First-principles data

Task: estimate the revTPSS result for antifluorite BBe2.
Answer: isotropic shear modulus 113 GPa, isotropic Young's modulus 270 GPa, isotropic Poisson's ratio 0.196, elastic constant C11 264 GPa, elastic constant C12 89.8 GPa and elastic constant C13 89.8 GPa
Experiment gives BBe2 (Fm-3m) a shear modulus of 130 GPa (ceramic, contains BeO and BeB2 impurities, some porosity).